First-principles data

HSE06 gives the (010) surface of NbPd2 (Immm) (7.8 Å film) a theoretical band gap of 0.0 eV.
HISS+SOC predicts that the (110) surface of IrPtSi (F-43m) (6.0 Å film) (remark: doubtful: it includes the strain energy of another functional's geometry) has a surface energy σ of 2.4 J/m².
r²SCAN+SOC gives zinc replacing indium (site 1 of 3) in YSc$_2$In$_3$N$_6$ (Pmm2, #25) (1 in 6) a substitutional energy of 1.3 eV.
HSE06 gives a (100) slab of SrPdAgAs$_2$ (P4/nmm, #129) (6.6 Å film) a theoretical band gap of 0.0 eV.
HISS gives a (110) slab of Sr$_2$SnO$_4$ (Cmce, #64) (13.0 Å film) (remark: doubtful: it includes the strain energy of another functional's geometry) a surface energy σ of 1.3 J/m².
BEEF-vdW predicts that a (100) slab of Ti$_5$WZn$_2$ (I4/mmm, #139) (4.5 Å film) (remark: doubtful: it includes the strain energy of another functional's geometry) has a surface energy σ of 1.9 J/m².
WC gives CaAuMgZnGa (C2, #5) a DOS near E$_F$ (about ±0.4 eV) of 0.456 states/eV per atom.
LDA predicts that cubic Laves phase NbCo$_2$ has a DOS near E$_F$ (about ±0.4 eV) of 1.546 states/eV per atom.
r²SCAN predicts that Sr$_2$HfTe$_4$ (Pbam, #55) has a volume per atom of 35 Å³/atom.
mBEEF predicts that lanthanum replacing strontium in SrPt$_2$Si (P3$_2$12, #153) (1 in 9) has a DOS near E$_F$ (about ±0.4 eV) of 0.372 states/eV per atom.
HISS predicts that a (11-20) slab of ordered AlP$_{0.25}$As$_{0.25}$Sb$_{0.5}$ (P3m1, #156) (4.1 Å film) (remark: doubtful: it includes the strain energy of another functional's geometry) has a surface energy σ of 0.5 J/m².
vdW-DF2 predicts that a neutral missing titanium atom (next to 1 Al, 1 Nb, 8 Ru and 4 Ti) in Ti$_3$Nb$_2$Ru$_6$Al (Pmm2, #25) (24-atom cell, from the pure elements) (remark: doubtful: it includes the strain energy of another functional's geometry) has an E$_{form}$ of 1.9 eV.